In2NP [P3m1], (11-20) surface, 3.9 Å film
functional: LDA
remark: doubtful: it includes the strain energy of another functional's geometry
surface energy: 0.5 J/m2